Within r²SCAN on HSE06 geometries, the C_i-C_Si associate in 4H-silicon carbide (4H polytype, charge +1, spin 1/2, on the quasi-cubic site of Si, about Cs symmetry, nucleus: C with 3 C at 1.40 to 1.47 Å, part of the defect, 1.4 Å from the atom with the most spin) (remark: in a test radical the isotropic part was over 25% off the all-electron value) is found to have an isotropic ¹³C hyperfine coupling a of -20.6 MHz and an axial ¹³C hyperfine coupling b (A∥ = a + 2b) of -1.55 MHz.

Within PBEsol on HSE06 geometries, the Sn_C-Mg_C associate in cubic diamond (carbon) (charge +2, spin 1, about C3v symmetry, nucleus: C with 4 C at 1.50 to 1.55 Å, 1.5 Å from the atom with the most spin, mean of 3 alike) (remark: probably depends on the cell's size) is found to have an isotropic ¹³C hyperfine coupling a of -2.92 MHz, an axial ¹³C hyperfine coupling b (A∥ = a + 2b) of 0.70 MHz and a net spin on the atom (in its Voronoi cell) of 0.008 electrons.

The Va_B-C_B associate in hexagonal boron nitride (at the measured lattice, charge 0, spin 1, about Cs symmetry, nucleus: C with 3 N at 1.30 to 1.40 Å, part of the defect, 3.97 Å from the atom with the most spin) was studied in r²SCAN on HSE06 geometries (remark: not fully relaxed; in a test radical the isotropic part was over 25% off the all-electron value), where its isotropic ¹³C hyperfine coupling a equals -2.31 MHz and its axial ¹³C hyperfine coupling b (A∥ = a + 2b) equals 1.46 MHz.